## CF2 adsorbed on hydroxylated α-Al2O3(1-102), with 4.1 terminal OH and 4.1 bridging OH per nm², coverage 0.82 per nm², intact
RPBE-D3//r²SCAN+rVV10 results
remark: not checked against measurements; at best metastable, as a reacted form is lower in r2SCAN+rVV10
binding energy to the surface (negative if bound): -1.36 eV

## Hf(NMe2)4 adsorbed on AlN(10-10), with one NH2 on each top Al and one H on each top N, coverage 1.08 per nm², intact
r²SCAN+rVV10 results
remark: not checked against measurements
binding energy to the surface (negative if bound): -1.09 eV

## clean amorphous HfO2 with adsorbed PH3, coverage 0.84 per nm², intact
HSE06-D3//r²SCAN+rVV10 results
remark: not checked against measurements; one small patch, and a learned potential made the glass
binding energy to the surface (negative if bound): -1.20 eV

## SiMe3(NMe2) adsorbed on GaAs(100)-(2×2), ending in As-S pairs, coverage 0.78 per nm², intact
HSE06-D3//r²SCAN+rVV10 results
remark: not checked against measurements
binding energy to the surface (negative if bound): -0.81 eV

## SiH4 adsorbed on Si-terminated tetragonal WSi2(112) precovered with 4.0 N(CH3)2 per nm², 1.24 nm² cell
r²SCAN+rVV10//rev-vdW-DF2 results
remark: the same calculation in rev-vdW-DF2 missed its lab check on clean surfaces
ΔE_ads (negative for stable adsorption): -0.25 eV
adsorption energy relative to that on the clean surface (positive = destabilized): -0.02 eV

## cyclo[C(CH2)CHCHCHCH] coadsorbed with 3.7 preadsorbed O atoms per nm² on Ir(211), 1.09 nm² cell
optB88-vdW//rev-vdW-DF2 results
remark: the same calculation in rev-vdW-DF2 missed its lab check on clean surfaces
ΔE_ads (negative for stable adsorption): -3.07 eV
adsorption energy relative to that on the clean surface (positive = destabilized): 0.78 eV

## acetylacetone (enol) adsorbed on GaN(10-10), with one F on each top Ga and one H on each top N, coverage 1.01 per nm², intact
RPBE-D3//r²SCAN+rVV10 results
remark: not checked against measurements
binding energy to the surface (negative if bound): -0.69 eV

## CO2 adsorbed on bare Ta(110), coverage 0.81 per nm², intact
rev-vdW-DF2 results
remark: the same calculation in r2SCAN+rVV10 missed its lab check; at best metastable, as a reacted form is lower in r2SCAN+rVV10
binding energy to the surface (negative if bound): -2.33 eV

## Cl-precovered Rh(211) (5.6 Cl per nm²) with adsorbed NH3, 1.07 nm² cell
r²SCAN+rVV10//rev-vdW-DF2 results
remark: the same calculation in rev-vdW-DF2 missed its lab check on clean surfaces; the slab's lower magnetic state isn't used
ΔE_ads (negative for stable adsorption): -1.60 eV
adsorption energy relative to that on the clean surface (positive = destabilized): -0.28 eV

## SiH(NMe2)3 adsorbed on fluorinated bixbyite Y2O3(111), with 3.1 bridging F per nm², coverage 0.52 per nm², intact
rev-vdW-DF2//r²SCAN+rVV10 results
remark: not checked against measurements
binding energy to the surface (negative if bound): -1.04 eV

## EtSH adsorbed on β-Si3N4(10-10) with 4.5 NH2 and 4.5 NH per nm², coverage 0.76 per nm², intact
ωB97M-V//r²SCAN+rVV10 results
remark: not checked against measurements
binding energy to the surface (negative if bound): -0.61 eV

## ruthenocene adsorbed on clean GaSb(110), coverage 0.63 per nm², intact
r²SCAN+rVV10 results
remark: this method missed its lab check
binding energy to the surface (negative if bound): -0.67 eV

## EtSH adsorbed on graphite(0001), coverage 0.77 per nm², intact
rev-vdW-DF2//r²SCAN+rVV10 results
remark: not checked against measurements
binding energy to the surface (negative if bound): -0.34 eV

## Al(CH3)3 adsorbed on a Ru(0001) slab already carrying 3.1 Me-amd per nm², 1.59 nm² cell, Me-amd: N,N'-dimethylacetamidinate
RPBE//rev-vdW-DF2 results
remark: the same calculation in rev-vdW-DF2 missed its lab check on clean surfaces; a pose with a barely broken bond is lower; an adsorbed state may be short-lived; it may split as it lands
ΔE_ads (negative for stable adsorption): 0.27 eV

## CoCp2 adsorbed on θ-TaN(0001), with a full layer of NH in the places of the next N, coverage 1.12 per nm², intact
r²SCAN+rVV10 results
remark: not checked against measurements; the program warned about an electronic state; an idealized termination
binding energy to the surface (negative if bound): -0.64 eV

## CH3OH adsorbed on Al-terminated Ni2Al3(10-11)
rev-vdW-DF2 results
remark: this method missed its lab check
ΔE_ads (negative for stable adsorption): -0.93 eV
ΔE_f (vs. CH4(g), H2O(g), H2(g)): 0.24 eV

## SiH3CH3 on Si-terminated PtSi(011) (cell axes b < a < c) pre-covered with 15.8 Si/nm², 1.58 nm² cell
RPBE//rev-vdW-DF2 results
remark: the same calculation in rev-vdW-DF2 missed its lab check on clean surfaces; the search may have missed a lower arrangement of the layer
ΔE_ads (negative for stable adsorption): 0.18 eV
adsorption energy relative to that on the clean surface (positive = destabilized): 0.01 eV

## acetylacetone (enol) adsorbed on fluorinated bixbyite In2O3(111), with 10.1 F per nm², coverage 0.56 per nm², intact
ωB97M-V//r²SCAN+rVV10 results
remark: not checked against measurements; one of several forms of this termination
binding energy to the surface (negative if bound): -1.48 eV

## Mo(acac)3 adsorbed on Mo(110) precovered with 1.1 acac per nm², 1.75 nm² cell, acac: acetylacetonate
optB88-vdW//rev-vdW-DF2 results
remark: the same calculation in rev-vdW-DF2 missed its lab check on clean surfaces; the layer rearranges into a higher form than its reference, and a lower one may exist; the search may have missed a lower arrangement of the layer
ΔE_ads (negative for stable adsorption): -5.88 eV
adsorption energy relative to that on the clean surface (positive = destabilized): 0.62 eV

## RuO4 on 1 ML Cl-capped Si(111) (one Cl atop each top Si), coverage 0.87 per nm², intact
rev-vdW-DF2//r²SCAN+rVV10 results
remark: not checked against measurements; at best metastable, as a reacted form is lower in r2SCAN+rVV10
binding energy to the surface (negative if bound): -0.20 eV

## SiCl4 adsorbed on Si-terminated CoSi2(111) precovered with 3.4 acac per nm², 1.49 nm² cell, acac: acetylacetonate
optB88-vdW//rev-vdW-DF2 results
remark: the same calculation in rev-vdW-DF2 missed its lab check on clean surfaces; the surface itself rearranges; the layer rearranges into a lower form than its reference; the layer has a lower arrangement that the search missed
ΔE_ads (negative for stable adsorption): -0.50 eV

## CHF3(ads) on clean Pt(111), coverage 0.94 per nm², intact
r²SCAN+rVV10 results
remark: this method missed its lab check
binding energy to the surface (negative if bound): -0.30 eV

## GeH4* on rutile TiO2(110) fluorinated with 5.2 on-top and 5.2 bridging F per nm², coverage 0.87 per nm², intact
r²SCAN+rVV10 results
remark: not checked against measurements; depends on the slab's thickness; the surface is metastable, as it has a lower form; at best metastable, as a reacted form is lower in r2SCAN+rVV10
binding energy to the surface (negative if bound): -0.18 eV

## Al(CH3CH(CH2)CH3)3 adsorbed on Al/Ni-terminated NiAl(110) precovered with 1.2 acac per nm², 1.64 nm² cell, acac: acetylacetonate
optB88-vdW//rev-vdW-DF2 results
remark: the same calculation in rev-vdW-DF2 missed its lab check on clean surfaces
ΔE_ads (negative for stable adsorption): -1.49 eV